h-BN (space group No. 194), interstitial H neighboring an O substitutional on N, at the measured lattice, charge +1, Cs symmetry by DFT-PBEsol → length of the H–B bond at the defect center in a supercell of 96 lattice sites with single-k-point sampling 1.331 Å, average distance between the defect O and its 2 neighbouring B atoms in a supercell of 96 lattice sites sampled at a single k-point 1.465 Å